{"formula": "reduced-density amorphous InGaZnO4 (ρ = 5.24 g cm⁻³)", "case": "O atom (bonded to 1 In, 1 Ga and 1 Zn; 3.89 Å from the defect) at an O vacancy (charge 0; the missing O was bonded to 2 Ga and 2 Zn; nearest metals Ga at 1.5 Å, Ga at 1.6 Å, Zn at 2.5 Å, Zn at 3.3 Å and Zn at 3.6 Å)", "xc": "HSE06 on r²SCAN geometries", "remark": "such values missed their lab check; a learned potential made the glass", "quadrupole coupling C_Q of ¹⁷O [MHz]": 4.34}
{"formula": "amorphous In-Ga oxide (In:Ga = 2:1)", "case": "O atom (bonded to 2 In and 1 Ga; 2.69 Å from the defect) at interstitial H (charge -1; as H on metal; nearest metals Ga at 1.5 Å, Ga at 2.6 Å, Ga at 2.9 Å, In at 2.9 Å and In at 3.3 Å)", "xc": "HSE06 on r²SCAN geometries", "remark": "such values missed their lab check; a learned potential made the glass; usually not the lowest form at this charge; includes a lasting rearrangement of the glass", "quadrupole coupling C_Q of ¹⁷O [MHz]": 6.06}
{"formula": "non-crystalline In–Ga–Zn oxide with [In]:[Ga]:[Zn] = 2:1:2", "case": "O atom (bonded to 2 In, 1 Ga and 1 Zn at 1.95 to 2.14 Å), non-defective cell, melt-quench realization 4", "xc": "HSE06 on r²SCAN geometries", "remark": "such values missed their lab check; a learned potential made the glass; the sign means little, as η is near 1", "quadrupole coupling C_Q of ¹⁷O [MHz]": 1.37}